DFT results

[r²SCAN] Co21Sn2B6 (Fm-3m): dω_max/dP = 5.5 cm-1/GPa, Grüneisen parameter of the highest-frequency mode = 2.05, incompressibility = 210 GPa
[r²SCAN] Co5GaAl4 (P4/mmm): dω_max/dP = 3.8 cm-1/GPa, Grüneisen parameter of the highest-frequency mode = 1.54, lowest mode Grüneisen parameter γ_i, excluding modes below 50 cm-1 = 1.4, incompressibility = 174 GPa